DFT results

- reaction MoHCp(CO)3* → MoH(CO)3* + (Cp)* on Mo(110) precovered with 9.1 CO per nm², 1.75 nm² cell: RPBE//rev-vdW-DF2 (remark: only an estimate, as no saddle converged) transition-state energy relative to the adsorbed reactant 4.25 eV, transition-state energy relative to the gas-phase reactant 3.66 eV
- the reaction Ru(cymene)(tmm)* → Ru(cymene)* + tmm* on Ru(0001) precovered with 1.9 tmm per nm², 1.59 nm² cell, cymene: p-cymene, tmm: trimethylenemethane: rev-vdW-DF2 (remark: this method missed its lab check on clean surfaces' barriers; only an estimate, as no saddle converged) transition-state energy relative to the adsorbed reactant 1.82 eV, transition-state energy relative to the gas-phase reactant 0.83 eV
- reaction Rh(CH2CHCHCH2)(Cp)* → Rh(Cp)* + CH2CHCHCH2* on Rh(111) precovered with 1.9 (Cp) per nm², 1.57 nm² cell: rev-vdW-DF2 (remark: this method missed its lab check on clean surfaces' barriers; an adsorbate's ring lies on the surface, and has nearly left its metal; an adsorbed state may be short-lived; the barrier may be too high, as the path starts above the reactants' lowest state; DFT didn't follow the whole path) transition-state energy relative to the adsorbed reactant 1.24 eV